Calculated properties

compound  symmetry  case  theory  result
Ga₄Zn₃N₆  Pnnm, no. 58  -  HSE06  calculated minimum vertical gap between the valence and conduction bands 1.72 eV
CdHgBaSb₂  Pnma, no. 62  temperature: 600, bands: hse06, carriers: electrons, doping: 19  perturbation theory (r2SCAN)  high-frequency dielectric constant used as input to AMSET 19.1
PtNiS₂  P4₂/m, no. 84  (1 2 1) facet, spin-unpolarized  r2SCAN  E_surf 0.90 J m-2
Ta₁₆Ti₃ZrN₂₄  P312, no. 149  (101̄3) facet  r2SCAN  E_surf 2.47 J m-2